Calculated properties

Compound; Case; Theory; Work function [eV]
(310)-oriented antiperovskite InNi₃N surface; spin-unpolarized; r2SCAN+rVV10; 4.65